Simulation summary

## Hf3SnO7 (P21/c)
r2SCAN results
shear modulus: 64 GPa
Young's modulus: 156 GPa

## rhombohedral MgAl₂Se₄ (R3̄m, No. 166)
r²SCAN+rVV10 results
magnetic moment: 0.00 μB/atom

## In6S7 (P21/m)
the study of doping limits (r²SCAN, against HSE06's band edges) results
n-type doping limit below the conduction-band bottom: 0.60 eV

## monoclinic Sr₄CuO₆ (C2/c, No. 15)
HSE06 results
theoretical least direct gap: 1.34 eV

## monoclinic La₄Ni₃O₁₂ (C2/m, No. 12)
r2SCAN results
bulk modulus: 159 GPa

## monoclinic vanadium dioxide (P2₁/c, No. 14), (110) slab
r2SCAN results
surface energy: 0.60 J/m2

## SiPSe (P21/c)
r²SCAN+rVV10 results
formation energy: -0.32 eV/atom

## hexagonal titanium nitride (P6₃/mmc, No. 194)
r2SCAN results
formation energy: -1.87 eV/atom
measured: TiN (Fm-3m): formation enthalpy = -337.6 kJ/mol (298.15 K)